We ran r2SCAN-D4//ωB97X-D3(BJ) on gaseous ScOCl (name: chlorooxoscandium) (remark: not checked against measurements) and found that its vertical IP is 9.83 eV, its ionization energy (adiabatic) is 9.46 eV, its vertical EA is 1.22 eV, its EA_adiab is 1.34 eV and its vertical detachment energy of the anion is 1.38 eV.